Calculated properties

PBE+D3(BJ) gives a 2D sheet of δ-GaSe (space group P6_3mc, #186) (4 layers thick) a CBM depth below vacuum of 4.1 eV. In the lab, GaSe (phase not stated) shows an electron affinity of 3.35 eV.

PBEsol predicts that the (10-10) 2H-SiC surface (hydrogen-terminated film, 10.7 Å thick) has a calculated bandgap energy of 2.6 eV. When bulk SiC (2H, P63mc) is measured, the band gap is 3.2 eV.

PBE gives Al3GaN3P (space group P3m1, #156) a lowest zone-centre optic mode frequency (negative when imaginary) of 82.59 cm-1.

PBE gives manganosite (MnO) (remark: not the ground state) a lattice parameter a of 4.447 Å, a mass density of 5.359 g/cm^3, a mean nearest-neighbour distance of 2.223 Å and a shortest interatomic distance of 2.223 Å. Experiment gives it a = 4.43 Å (cubic) and a density of 5.46 g/cm³ (298 K).

PBEsol gives the (10-11) trigonal Te surface (11.6 Å thick) a mean nearest-neighbour distance of 2.798 Å, a film thickness (nucleus to nucleus) of 12.12 Å and a shortest interatomic distance of 2.645 Å.

PBEsol gives FeSi-type ReSi a DOS within ~0.2 eV of EF of 0.647 states/eV per atom.

r2SCAN+D3(BJ) gives InGaP6O18 (space group P1) (remark: doubtful: it includes the strain energy of another functional's geometry) an E_form of -2.2 eV per atom.

PET-OMAD-S (machine-learned potential) predicts that spinel MgSc2S4 has an E_form of -1.8 eV per atom.

MACE-MPA-0+D3(BJ) (machine-learned potential) gives Hg substituting for Ag in AgCu3O2 (space group R-3m) (1 in 4) a ΔE_sub of 0.0 eV.

rev-vdW-DF2 predicts that the (1 1 0) face-centered cubic Ag surface (10.0 Å thick) has an E_vac − EF of 4.5 eV. Measurements on it find a work function of 4.5 eV (single crystal, (110) face).

PET-OMat-S (machine-learned potential) predicts that ordered Cd0.2Mg0.8Te (space group Cm, #8) has an atomic volume of 35 Å³ per atom.

PBE predicts that a cadmium-on-aluminum substitution (Cd_Al) (site 2 of 2) in D022 Al3Zr (1 of 27 replaced) has a ΔE_sub of 1.0 eV.

PBE predicts that the (0001) surface of corundum-type In2O3 (space group R-3c) (7.2 Å film) has a CBM depth below vacuum of 5.0 eV. Experimentally, In2O3 (Ia-3) has an electron affinity of 4.5 eV.

PBEsol predicts that a selenium-on-antimony substitution (Se_Sb) (site 1 of 6) in ordered In0.5Ga0.5Sb (space group C2, #5) (with 5.56% selenium) has a calculated ε(lowest unoccupied) − ε(highest occupied) of 0.000 eV.

SevenNet-0 (machine-learned potential) gives Ga4SeS2Te3 (space group Cm, #8) (remark: doubtful: it includes the strain energy of another functional's geometry) a ΔE_mix vs. Cm Ga4Se3Te3 and Cm Ga4S3Te3 of 10.17 meV per atom.

vdW-DF-cx predicts that the (11-20) surface of RuCoNi (space group P3m1) (6.4 Å film) has an E_vac − EF of 4.2 eV.

LDA predicts that Bi4Sb4SeSTe10 (space group P1, #1) has an atomic volume of 31 Å³ per atom.

LDA gives 1T-VTe2 a DOS within ~0.2 eV of EF of 0.874 states/eV per atom, a Fermi velocity averaged over the Fermi surface of 2.919 10⁵ m/s, a spin polarization around the Fermi energy of -0.57 % and a maximum atom-resolved spin moment of 0.231 μ_B.

PET-OMat-S (machine-learned potential) gives Cu2NI (space group C2) an atomic volume of 20 Å³ per atom.

HSE06 predicts that PtZrSi (space group Pnma, #62) has a calculated bandgap energy of 0.0 eV.

PBEsol gives the (11-20) surface of CuPt-ordered Ga2PAs (space group R3m) (5.9 Å film) a surface energy per unit area of 0.8 J/m².

PET-MAD-S 1.6 (machine-learned potential) gives neutral interstitial tantalum (Ta_i) in hexagonal Ta2N (space group P-31m, #162) (27-atom supercell, N-rich conditions) (remark: doubtful) an energy of formation of 9.9 eV.

PBEsol predicts that a sheet of Mo3WS4Se4 (remark: doubtful: the cell and its end members may not have kept one structure) has an E_mix (reference: WSSe and MoSSe sheets of the same type) of -1.500 meV per atom.

LDA predicts that a neutral niobium vacancy defect (Vac_Nb) (next to 4 C and 2 O) in Nb2OC (space group Imm2, #44) (36-atom simulation cell) (remark: doubtful) has a net spin magnetization integrated over the cell of 0.349 μ_B and a maximum atom-resolved spin moment of 0.029 μ_B.

r2SCAN gives the (1 1 0) CsCl-type AlCo surface (6.0 Å thick) an E_vac − EF of 4.9 eV.

GFN1-xTB (tight binding) gives In3Al5P6As2 (space group C2, #5) a highest phonon frequency at q = 0 for the cell used in the calculation of 416.8 cm-1 and a ΔE_mix vs. I212121 In4P3As and I212121 Al4P3As of -194.1 meV per atom.

rVV10+SOC gives ordered PbSe0.5S0.5 (space group P4/mmm, #123) an atomic volume of 29 Å³ per atom.

LAK gives GeSn2SiO8 (space group P3, #143) (remark: doubtful: it includes the strain energy of another functional's geometry) a ΔE_mix vs. P3 GeSi3O8 and P3 GeSn3O8 of -1.482 meV per atom.

rSCAN predicts that a neutral phosphorus vacancy defect (Vac_P) (next to 4 Al) in ordered In0.5Al0.5P (space group P-4m2, #115) (32-atom simulation cell) has a maximum atom-resolved spin moment of 0.053 μ_B.

PBEsol gives In3Ag2 (space group P-3m1, #164) a lattice parameter a of 4.693 Å and a unit-cell parameter c of 5.837 Å.

PBEsol predicts that the (1 0 0) TaTiGeSi3 surface (space group C2, #5) (6.3 Å thick) has a mean nearest-neighbour distance of 2.562 Å, a film thickness (nucleus to nucleus) of 4.503 Å and a shortest interatomic distance of 2.508 Å.

PBEsol gives the (11-20) B2NP surface (space group R3m, #160) (7.2 Å thick) an IP of 5.0 eV.